Simulation summary

SrGeN (P4/nmm) | r²SCAN+rVV10 | mass density: 5.26 g/cc | decomposition energy ΔE_d (compound minus competing phases): 54 meV per atom | cohesion energy: 4.34 eV per atom | total density of states (TDOS) at E_F: 0.20 per eV per atom
ordered Sr0.75Ca0.25O (I4/mmm) | r2SCAN | calculated band gap E_g: 3.85 eV
zirconium manganese antimonide (Zr5MnSb2) (I4/mcm), (100) face | r2SCAN | work function: 3.93 eV
thorium tantalum oxide (ThTa2O7) (C2/m) | HSE06 | calculated direct gap E_g^dir: 4.29 eV